| compound | space group | system | functional | formation energy E_f [eV] |
|---|---|---|---|---|
| BiClO4Sc2 | P4/mmm, #123 | neutral Bi monovacancy (V_Bi), 32-atom simulation cell, with respect to the elemental phases | MACE-MPA-0+D3(BJ) (machine-learned potential) | 4.8 |